Simulation summary

HSE06 run on Au₅BaZn (No. 119) (remark: doubtful) finished: density of states N(E) averaged over approximately E_F ± 0.2 eV = 0.341 states/eV per atom
r2SCAN+rVV10+SOC run on Si₄W₃ (No. 139) finished: density of states N(E) averaged over approximately E_F ± 0.2 eV = 0.167 states/eV per atom
optB86b-vdW run on CoMnNiPt (No. 47), biaxial ε_∥ = +1.5%, (001) plane finished: density of states N(E) averaged over approximately E_F ± 0.2 eV = 1.222 states/eV per atom, average Fermi velocity = 2.526 10⁵ m/s, spin polarization near the Fermi level = 23.00 %, maximum local spin moment = 2.954 μB, total energy per atom referenced to zero strain = 5.100 meV atom⁻¹, mean biaxial stress (tension positive) = 4.359 GPa
revTPSS run on Fe₃Mn (No. 221) finished: density of states N(E) averaged over approximately E_F ± 0.2 eV = 1.210 states/eV per atom, average Fermi velocity = 2.536 10⁵ m/s, spin polarization near the Fermi level = -25.89 %, maximum local spin moment = 3.012 μB
r²SCAN run on Cu₅Si (No. 189), uniaxial ε_[112̄0] = -3%, ε_⊥ = 0 finished: density of states N(E) averaged over approximately E_F ± 0.2 eV = 0.281 states/eV per atom, total energy per atom referenced to zero strain = 8.076 meV atom⁻¹, uniaxial stress (tension positive) = -7.570 GPa
HSE06 run on D022 Ni₃W, under an applied pressure of 5 GPa finished: density of states N(E) averaged over approximately E_F ± 0.2 eV = 0.492 states/eV per atom, average Fermi velocity = 4.289 10⁵ m/s
MS2 run on HfZr2TiN4 (Pmm2) finished: density of states N(E) averaged over approximately E_F ± 0.2 eV = 0.289 states/eV per atom
GGA-PBEsol run on PdPtTi₆ (No. 200), biaxial ε_∥ = +1.5%, (110) plane finished: density of states N(E) averaged over approximately E_F ± 0.2 eV = 1.282 states/eV per atom, total energy per atom referenced to zero strain = 4.517 meV atom⁻¹, mean biaxial stress (tension positive) = 3.068 GPa